Formula; System; Functional; Remark; Hf Bader charge (ground state) [e]; q_Bader(Hf) with the core hole (hole charge included) [e]
pristine surface of amorphous HfO2; "surface Hf atom (bonded to 5 O; 0.8 Å below the surface's top heavy atom)"; r2SCAN on r2SCAN+rVV10 geometries; one small patch, and a learned potential made the glass; 2.58; 2.73